Simulation summary

With rMGGAC, we obtain for AlNaS₂ (space group No. 119) a reciprocal of the direction-averaged inverse hole effective mass of 1.033 m_0.
With SOGGA11, we obtain for ScIn2AuO6 (space group P-1) (remark: doubtful) a reciprocal of the direction-averaged inverse hole effective mass of 1.884 m_0.
Calculations on BrNSrZn (space group No. 166) with DFT-PBEsol (remark: doubtful) yield a reciprocal of the direction-averaged inverse hole effective mass of 3.058 m_0.
Calculations on Ca₄ClHN₂ (space group No. 166) with r²SCAN+D3(BJ)-ATM (remark: doubtful) yield a reciprocal of the direction-averaged inverse hole effective mass of 2.930 m_0.
Calculations on MgPbSSe (space group No. 160) with OFR2 yield a reciprocal of the direction-averaged inverse hole effective mass of 0.311 m_0.
With HLE17, we obtain for Al₂In₂N₅Sc (space group No. 160) a reciprocal of the direction-averaged inverse hole effective mass of 0.847 m_0.
With AM05, we obtain for CuKO (space group No. 63) (remark: doubtful) a reciprocal of the direction-averaged inverse hole effective mass of 0.795 m_0.
Calculations on Br₆CsLi₂Sc (space group No. 148) with DFT (r2SCAN) (remark: doubtful) yield a reciprocal of the direction-averaged inverse hole effective mass of 1.169 m_0.
Calculations on Sc2Ga2AlAs5 (space group I-4m2) with DFT-PBEsol yield a reciprocal of the direction-averaged inverse hole effective mass of 0.499 m_0.
Calculations on ordered Sn₀.₅Si₀.₅O₂ (space group No. 17) with DFT (r2SCAN) yield a reciprocal of the direction-averaged inverse hole effective mass of 2.853 m_0.
Calculations on CsTe₂Y (space group No. 164) with DFT-PBEsol yield a reciprocal of the direction-averaged inverse hole effective mass of 0.318 m_0, a GH of 16.14 GPa, an isotropic Young's modulus in the Voigt–Reuss–Hill (VRH) scheme of 40.86 GPa, a C11 of 47.15 GPa and a C12 of 17.96 GPa.
Calculations on KRhSe₂ (space group No. 166) with r²SCAN-L yield a reciprocal of the direction-averaged inverse hole effective mass of 1.328 m_0.
With mBEEF, we obtain for Ba₂SSe₂Te (space group No. 1) (remark: doubtful: the gap is so narrow that the bands may be inverted) a reciprocal of the direction-averaged inverse hole effective mass of 0.033 m_0.
With DFT (LDA), we obtain for ordered WSe₁.₅Te₀.₅ (space group No. 187) a reciprocal of the direction-averaged inverse hole effective mass of 0.782 m_0.
Calculations on HfPRh (space group No. 216) with DFT (r2SCAN) yield a reciprocal of the direction-averaged inverse hole effective mass of 0.292 m_0.
Calculations on Cl₂La₂OS₃Sr₂ (space group No. 6) with hybrid DFT (HSE06) (remark: doubtful) yield a reciprocal of the direction-averaged inverse hole effective mass of 2.718 m_0.
With revTPSS, we obtain for ScInAl2N4 (space group R3m) a reciprocal of the direction-averaged inverse hole effective mass of 0.669 m_0.
With DFT (LDA), we obtain for ClPSr₂ (space group No. 166) a reciprocal of the direction-averaged inverse hole effective mass of 0.652 m_0.
With LDA (VWN), we obtain for ordered AlSb₀.₅As₀.₅ (space group No. 115) (1 + 1 superlattice) a reciprocal of the direction-averaged inverse hole effective mass of 0.177 m_0.
Calculations on C₆Ca₃Mg (space group No. 6) with DFT-PBEsol yield a reciprocal of the direction-averaged inverse hole effective mass of 1.195 m_0, a GH of 18.80 GPa, an isotropic Young's modulus in the Voigt–Reuss–Hill (VRH) scheme of 51.78 GPa, a largest normal-mode wavenumber at the simulation cell's Brillouin-zone center of 1734 cm^-1, a Poisson's ratio (Voigt–Reuss–Hill average) of 0.377 and a polycrystalline longitudinal sound velocity of 6.399 km/s.
Calculations on LaLi₂ScTe₄ (space group No. 10) with AM05 yield a reciprocal of the direction-averaged inverse hole effective mass of 0.440 m_0.
Calculations on ordered GaP₀.₈Sb₀.₂ (space group No. 119) with DFT (r2SCAN) yield a reciprocal of the direction-averaged inverse hole effective mass of 0.208 m_0.
Calculations on Ag₄Au₂NbS₈Ta (space group No. 115) with DFT-PBEsol yield a reciprocal of the direction-averaged inverse hole effective mass of 0.620 m_0, a GH of 16.27 GPa, an isotropic Young's modulus in the Voigt–Reuss–Hill (VRH) scheme of 41.91 GPa, a C11 of 48.29 GPa, a C12 of 29.37 GPa and a C13 of 14.64 GPa.
With DFT-PBEsol, we obtain for Ba₃P₂Sb₂SrZn₂ (space group No. 6) a reciprocal of the direction-averaged inverse hole effective mass of 0.186 m_0, a GH of 16.74 GPa, an isotropic Young's modulus in the Voigt–Reuss–Hill (VRH) scheme of 42.70 GPa, a Poisson's ratio (Voigt–Reuss–Hill average) of 0.275 and a polycrystalline longitudinal sound velocity of 3.320 km/s.